Computed values

We ran DFT (r2SCAN) on the Σ3 (112)[1-10] symmetric tilt grain boundary in fluorite NiSi2 and found that its shortest Ni-Ni distance is 2.53 Å, its shortest Ni-Si distance is 2.27 Å and its shortest Si-Si distance is 2.40 Å.